First-principles data

- Ba1 Sn2 Zn1 (space group C2/c), Ag atom occupying a Zn lattice site (AgZn), 1 out of 8: HSE06 hybrid DFT density of states within about 0.4 eV of the Fermi energy 0.254 states/eV per atom
- Al1 N1 V2 (space group P63/mmc): r2SCAN meta-GGA density of states within about 0.4 eV of the Fermi energy 0.697 states/eV per atom
- Nb1 Ru2 Ta3 W2 (space group Pmm2), neutral Nb-on-W antisite (NbW), periodic cell with 32 atoms: AM05 density of states within about 0.4 eV of the Fermi energy 0.584 states/eV per atom
- Se1 Ta1 Te3 Zr1 (space group P3m1), neutral Te-site vacancy (VTe) (site 2 of 3), periodic cell with 24 atoms: rev-vdW-DF2 density of states within about 0.4 eV of the Fermi energy 0.594 states/eV per atom
- delafossite PtCoO2, Se atom occupying a Co lattice site (SeCo), 1 out of 7: DFT (PBEsol) density of states within about 0.4 eV of the Fermi energy 0.468 states/eV per atom
- Cu3AsSe4 (space group I-42m), Ru substituting for Cu (site 2 of 2), 1 in 12: r2SCAN meta-GGA density of states within about 0.4 eV of the Fermi energy 0.387 states/eV per atom
- Ag3 Cd2 Mg4 Y3 (space group Imm2): HSE06 hybrid DFT density of states within about 0.4 eV of the Fermi energy 0.391 states/eV per atom, ΔH_mix relative to Mg2YAg (F-43m) and Cd2YAg (F-43m) 10.30 meV atom⁻¹
- In2 Ir1 Mg4 Pd1 (space group P-6m2): HSE06 hybrid DFT density of states within about 0.4 eV of the Fermi energy 0.387 states/eV per atom